Simulation summary

Nb-doped InGaZnO₄ (R3m, 6.25% of In sites, 7.7×10²⁰ cm⁻³), Ga and Zn on distinct layers, neutral supercell dopants, host r2SCAN lattice constants, 3m site symmetry, SOC neglected / TASK on r2SCAN geometries (remark: not checked against measurements; another form is close in energy, and other methods may prefer it; dopant states pin the Fermi level, so the carrier count is an estimate) / net magnetisation per impurity atom 1 Bohr magnetons / magnetisation projected onto the Nb atom 0.85 Bohr magnetons / magnetic moment on the neighbours of Nb -0.07 Bohr magnetons
4H-SiC (space group P6₃mc) in which Be replaces 2.78% of the C atoms (1.3×10²¹ cm⁻³), neutral dopant in a periodic supercell, quasi-cubic site with 4 Si neighbors, undoped r2SCAN lattice parameters, 3m site symmetry, without SOC / r²SCAN (remark: not checked against measurements; another form is close in energy, and other methods may prefer it) / net magnetisation per impurity atom 2 Bohr magnetons / magnetisation projected onto the Be atom 0.41 Bohr magnetons / magnetic moment on the neighbours of Be 0.39 Bohr magnetons
Ge-site-doped SiGe (F-43m) with 3.7×10²⁰ Cd atoms per cm³ (1.56% of that sublattice), long-range-ordered alloy, regularly spaced neutral dopants, constrained to the pristine r2SCAN cell, no SO coupling / TASK on r2SCAN geometries (remark: not checked against measurements; its carriers are neither clearly free nor bound) / net magnetisation per impurity atom 0.36 Bohr magnetons / magnetisation projected onto the Cd atom 0.04 Bohr magnetons / magnetic moment on the neighbours of Cd 0.07 Bohr magnetons
Zn-doped Si (Fd-3m, 3.9×10²⁰ cm⁻³, 0.781 at.% substitutional Zn), without spin-orbit coupling, periodic arrangement of neutral dopant atoms, undoped bulk r2SCAN cell dimensions / TASK on r2SCAN geometries (remark: not checked against measurements; its carriers are neither clearly free nor bound) / net magnetisation per impurity atom 0.17 Bohr magnetons / magnetisation projected onto the Zn atom 0.02 Bohr magnetons / magnetic moment on the neighbours of Zn 0.03 Bohr magnetons
Tl-doped InGaZnO₄ (R3m, 25% of Zn sites substituted, 3.1×10²¹ cm⁻³), layered Ga/Zn ordering, periodically repeated neutral impurities, r2SCAN lattice of the pure host crystal, spin-orbit coupling not included / TASK on r2SCAN geometries (remark: not checked against measurements; its carriers are neither clearly free nor bound) / net magnetisation per impurity atom 0.50 Bohr magnetons / magnetisation projected onto the Tl atom 0.17 Bohr magnetons / magnetic moment on the neighbours of Tl 0.23 Bohr magnetons
Zn₂SnO₄ (P₄₁₂₂):Mo_Zn 6.25%, 1.5×10²¹ cm⁻³, dopants: neutral and periodic, site neighbors: 6 O, lattice: undoped r2SCAN, SOC: off / HSE06 on r2SCAN geometries (remark: not checked against measurements; unreliable, as the coarse k-mesh may polarize the carriers falsely) / net magnetisation per impurity atom 3.24 Bohr magnetons / magnetisation projected onto the Mo atom 2.54 Bohr magnetons / magnetic moment on the neighbours of Mo 0.11 Bohr magnetons
2H-MoSe₂:F (P63/mmc, 6.25% Se-site substitution, [F] = 2.0×10²¹ cm⁻³), bulk layered host, neutral dopants in periodic supercell geometry, lattice held at undoped r2SCAN+rVV10 values, site sym. m, w/o SOC / TASK on r2SCAN+rVV10 geometries (remark: not checked against measurements; another form is close in energy, and other methods may prefer it) / net magnetisation per impurity atom 1 Bohr magnetons / magnetisation projected onto the F atom 0.04 Bohr magnetons / magnetic moment on the neighbours of F 1.11 Bohr magnetons
P63mc 4H-SiC with 0.781% substitution of Si by In (3.8×10²⁰ cm⁻³), periodically repeated neutral dopants, h site coordinated by 4 C, r2SCAN lattice constants of the pristine host, site symmetry 3m, no SOC / r²SCAN (remark: not checked against measurements; another form is close in energy, and other methods may prefer it; its carriers are neither clearly free nor bound) / net magnetisation per impurity atom 0.38 Bohr magnetons / magnetisation projected onto the In atom 0.02 Bohr magnetons / magnetic moment on the neighbours of In 0.10 Bohr magnetons
rutile GeO2 (P42/mnm) with W on 6.25% of the Ge sites (2.2×10²¹ cm⁻³), periodic array of neutral dopants, at the undoped r2SCAN lattice, site symmetry mmm, no spin-orbit coupling / r²SCAN (remark: not checked against measurements; another form is close in energy, and other methods may prefer it; dopant states pin the Fermi level, so the carrier count is an estimate) / net magnetisation per impurity atom 1.96 Bohr magnetons / magnetisation projected onto the W atom 1.47 Bohr magnetons / magnetic moment on the neighbours of W 0.05 Bohr magnetons
substitutionally W-doped MgZnO₂ (Pmc21), W_Mg on 3.12% of the Mg sites, 6.6×10²⁰ cm⁻³, ordered alloy, charge-neutral dopants repeated periodically, cell at the pristine-host r2SCAN lattice, dopant site symmetry m (Cs), spin-orbit omitted / TASK on r2SCAN geometries (remark: not checked against measurements; another form is close in energy, and other methods may prefer it) / net magnetisation per impurity atom 2.83 Bohr magnetons / magnetisation projected onto the W atom 2.00 Bohr magnetons / magnetic moment on the neighbours of W 0.18 Bohr magnetons
2H-WS₂ (P63/mmc) with a substitutional Cl_S density of 5.7×10²⁰ cm⁻³ (1.56% of the S sublattice), bulk layered host, neutral dopants in periodic supercell geometry, lattice held at undoped r2SCAN+rVV10 values, site sym. m, w/o SOC / TASK on r2SCAN+rVV10 geometries (remark: not checked against measurements; another form is close in energy, and other methods may prefer it) / net magnetisation per impurity atom 1 Bohr magnetons / magnetisation projected onto the Cl atom 0.07 Bohr magnetons / magnetic moment on the neighbours of Cl 0.79 Bohr magnetons
C-doped GaAlAs₂ (P-4m2, 3.12% of Ga sites substituted, 3.4×10²⁰ cm⁻³), long-range-ordered alloy, regularly spaced neutral dopants, constrained to the pristine r2SCAN cell, no SO coupling / LAK on r2SCAN geometries (remark: not checked against measurements) / net magnetisation per impurity atom 0.57 Bohr magnetons / magnetisation projected onto the C atom 0.07 Bohr magnetons / magnetic moment on the neighbours of C 0.11 Bohr magnetons
Al-site-doped AlAs (F-43m) with 3.4×10²⁰ C atoms per cm³ (1.56% of that sublattice), without spin-orbit coupling, periodic arrangement of neutral dopant atoms, undoped bulk r2SCAN cell dimensions / TASK on r2SCAN geometries (remark: not checked against measurements) / net magnetisation per impurity atom 0.93 Bohr magnetons / magnetisation projected onto the C atom 0.15 Bohr magnetons / magnetic moment on the neighbours of C 0.18 Bohr magnetons
bulk AlN (P63mc) in which sulfur occupies 6.25% of the nitrogen positions (impurity density 3.0×10²¹ cm⁻³), without spin-orbit coupling, periodic arrangement of neutral dopant atoms, undoped bulk r2SCAN cell dimensions / HSE06 on r2SCAN geometries (remark: not checked against measurements) / net magnetisation per impurity atom 1 Bohr magnetons / magnetisation projected onto the S atom 0.00 Bohr magnetons / magnetic moment on the neighbours of S 0.22 Bohr magnetons
Nb-doped MgZnO₂ (Pmc2₁), 6.25% Nb_Zn, 1.3×10²¹ cm⁻³, long-range-ordered alloy, regularly spaced neutral dopants, constrained to the pristine r2SCAN cell, no SO coupling / LAK on r2SCAN geometries (remark: not checked against measurements) / net magnetisation per impurity atom 2.02 Bohr magnetons / magnetisation projected onto the Nb atom 1.51 Bohr magnetons / magnetic moment on the neighbours of Nb 0.13 Bohr magnetons
F-43m phase of AlAs with C-for-Al substitution at 6.25% of the Al positions (doping level 1.4×10²¹ cm⁻³), without spin-orbit coupling, periodic arrangement of neutral dopant atoms, undoped bulk r2SCAN cell dimensions / r²SCAN (remark: not checked against measurements) / net magnetisation per impurity atom 0.70 Bohr magnetons / magnetisation projected onto the C atom 0.10 Bohr magnetons / magnetic moment on the neighbours of C 0.14 Bohr magnetons